{"formula": "low-density a-InGaZnO4 (ρ = 5.53 g/cm³)", "case": "Zn atom (neighbours O at 1.97, 2.00, 2.02, 2.08 and 2.27 Å; nearest metal Ga at 2.77 Å; 2.77 Å from the defect) at interstitial H (charge 0; as H on metal; nearest metals Zn at 1.8 Å, Zn at 1.8 Å, Zn at 2.8 Å, Ga at 3.1 Å and Ga at 3.1 Å)", "xc": "LAK on r²SCAN geometries", "remark": "a learned potential made the glass; the structure isn't a minimum in HSE06; this form is never the stable one in HSE06", "local s spin magnetization inside the PAW sphere [electrons]": -0.002, "p-orbital spin population in the atom's PAW sphere [electrons]": -0.002, "spin-up minus spin-down d occupation in the atom's PAW sphere [electrons]": 0.004}